Simulation summary

## monoclinic BiCl₆CuTl in C2, No. 5
LDA results
remark: doubtful: the gap is so narrow that the bands may be inverted
hole mass (harmonic mean over directions): 1.750 m_e

## monoclinic BaS₄Se₂Ta₂ in Cm, No. 8
GGA-PBEsol results
hole mass (harmonic mean over directions): 0.439 m_e

## Mo2SeTe3 in Cm
v2-sregTM results
hole mass (harmonic mean over directions): 1.429 m_e

## tetragonal BaCaN₂Zn in I4mm, No. 107
r2SCAN+SOC results
remark: doubtful
hole mass (harmonic mean over directions): 1.005 m_e